Computed values

We ran r²SCAN+rVV10 on SiMe2(NMe2)2 adsorbed on bare Al(111) (coverage 0.91 per nm², intact) and found that its shortest N(adsorbate)-Al(surface) bond length is 2.18 Å, its largest Δd(Si-N) on adsorption is 0.123 Å, its largest Δd(C-N) on adsorption is 0.045 Å and its largest Δd(Si-C) on adsorption is -0.016 Å.